Calculated properties

Q: What does r²SCAN+U give for CoSr4O5 (R-3m, #166)?
A: The density is 4.62 g/cm³ and the energy above competing phases is 67 meV/atom.

Q: What does r2SCAN give for LiNi2(PO4)2 (Amm2)?
A: The density is 4.09 g/cm³, the cohesive energy is 5.08 eV/atom and the states at Fermi level is 0.344 per eV per atom.

Task: estimate the r²SCAN+U result for Cr5O12 (Pbcn, #60).
Answer: density 3.12 g/cm³ and energy above competing phases -7 meV/atom

Q: What does r²SCAN+D4 give for BiCuP2Se6 (P-31c)?
A: The density is 5.41 g/cm³ and the energy above competing phases is 19 meV/atom.

Q: What does vdW-DF3-opt2 give for GeSbAsTe (Pm, #6)?
A: The density is 6.22 g/cm³, the energy above competing phases is 40 meV/atom and the states at Fermi level is 0.02 per eV per atom.

Q: What does r²SCAN+U give for schafarzikite-type CoAs2O4?
A: The density is 4.56 g/cm³ and the energy above competing phases is -13 meV/atom.

Q: What does r²SCAN+U+rVV10 give for CoBa2O3I (Pmc21, #26)?
A: The density is 5.55 g/cm³ and the energy above competing phases is 31 meV/atom.

Q: What does r2SCAN give for MoLiF4 (C2/m, #12)?
A: The density is 4.01 g/cm³, the energy above competing phases is 24 meV/atom and the cohesive energy is 4.56 eV/atom.

Q: What does r2SCAN give for CuSi2P3 (Imm2, #44)?
A: The density is 3.30 g/cm³, the energy above competing phases is 5 meV/atom and the cohesive energy is 4.17 eV/atom.

Q: What does r²SCAN+rVV10 give for WFeCl6 (Cc, #9)?
A: The density is 4.20 g/cm³, the energy above competing phases is 16 meV/atom and the cohesive energy is 3.77 eV/atom.

Task: estimate the r2SCAN result for BaLu2ZnO5 (Pnma).
Answer: density 8.80 g/cm³, energy above competing phases 7 meV/atom and cohesive energy 6.07 eV/atom

Task: estimate the r2SCAN result for ordered Rb0.5Na0.5RuO3 (R3, #146).
Answer: density 4.14 g/cm³, energy above competing phases 11 meV/atom and cohesive energy 4.54 eV/atom

Task: estimate the r²SCAN+rVV10 result for BeSbF5 (P21, #4).
Answer: density 3.76 g/cm³, energy above competing phases 33 meV/atom and cohesive energy 4.50 eV/atom

When Mo5SiB2 (I4/mcm) is measured, the density is 8.8 g/cm³ (T2, tetragonal D8).
Q: What does r2SCAN give for Mo5SiB2 (I4/mcm)?
A: The density is 8.74 g/cm³, the energy above competing phases is 3 meV/atom, the cohesive energy is 6.07 eV/atom and the states at Fermi level is 0.57 per eV per atom.

Task: estimate the r²SCAN+U result for InLuF6 (R-3, #148).
Answer: density 4.92 g/cm³

Q: What does r2SCAN give for CrV2H6 (Immm, #71)?
A: The density is 4.46 g/cm³, the energy above competing phases is -17 meV/atom, the cohesive energy is 3.19 eV/atom and the states at Fermi level is 0.23 per eV per atom.

Q: What does PBE give for L21 GaMnCo2?
A: The density is 8.63 g/cm³, the energy above competing phases is -78 meV/atom, the cohesive energy is 4.36 eV/atom and the states at Fermi level is 0.52 per eV per atom.

Task: estimate the PBE result for BeNa2B2O5 (C2/c, #15).
Answer: density 2.38 g/cm³, energy above competing phases -17 meV/atom and cohesive energy 5.77 eV/atom

Q: What does PBEsol give for NbNiS2 (P63mc, #186)?
A: The density is 5.89 g/cm³ and the states at Fermi level is 0.68 per eV per atom.

Q: What does r²SCAN+rVV10 give for TlGeTe3 (R-3, #148)?
A: The density is 6.78 g/cm³, the cohesive energy is 2.86 eV/atom and the states at Fermi level is 0.074 per eV per atom.

When CuBr (F-43m) is measured, the density is 5.26 g/cm³ (γ, X-ray density) and the cohesive energy is 2.9 eV per atom.
Q: What does r2SCAN give for gamma-CuBr (F-43m)?
A: The density is 5.27 g/cm³, the energy above competing phases is 48 meV/atom and the cohesive energy is 2.94 eV/atom.

Q: What does r2SCAN give for FeO2H2F (Cc, #9)?
A: The density is 3.61 g/cm³, the energy above competing phases is 11 meV/atom and the cohesive energy is 4.22 eV/atom.

Q: What does r2SCAN give for Ni2KGe2 (I4/mmm, #139)?
A: The density is 4.95 g/cm³, the cohesive energy is 3.75 eV/atom and the states at Fermi level is 0.524 per eV per atom.

Q: What does r2SCAN give for Cr2WMoO8 (C2)?
A: The density is 5.04 g/cm³, the energy above competing phases is 213 meV/atom and the cohesive energy is 5.72 eV/atom.

Measurements on PbF4 (I4/mmm) find a density of 6.7 g/cm³ (293 K) and a cohesive energy of 3.02 eV per atom (heats of formation).
Task: estimate the r2SCAN result for lead tetrafluoride (PbF4) (I4/mmm, #139).
Answer: density 6.40 g/cm³, energy above competing phases -190 meV/atom and cohesive energy 3.31 eV/atom

Task: estimate the r2SCAN result for Ti2LaBaO6 (Fm-3m, #225).
Answer: density 6.24 g/cm³, cohesive energy 6.71 eV/atom and states at Fermi level 0.27 per eV per atom

Task: estimate the r²SCAN+U result for MoTaRa2O6 (Fm-3m, #225).
Answer: density 9.50 g/cm³ and energy above competing phases -76 meV/atom

Q: What does r2SCAN give for Cu2Li2GeO5 (C2, #5)?
A: The density is 4.60 g/cm³, the energy above competing phases is 156 meV/atom and the cohesive energy is 4.33 eV/atom.

Q: What does r²SCAN+U give for OsNiF6 (R-3, #148)?
A: The density is 6.13 g/cm³.

Q: What does r²SCAN+U give for VAlMnO4 (Imma, #74)?
A: The density is 4.46 g/cm³.

Task: estimate the r²SCAN+D4 result for C2HO2NS2 (P21/c, #14).
Answer: density 1.99 g/cm³ and energy above competing phases 125 meV/atom

Task: estimate the PBE result for ordered Hf0.5Ti0.5NbRu2 (P4/mmm, #123).
Answer: density 10.64 g/cm³, energy above competing phases 21 meV/atom, cohesive energy 7.04 eV/atom and states at Fermi level 0.98 per eV per atom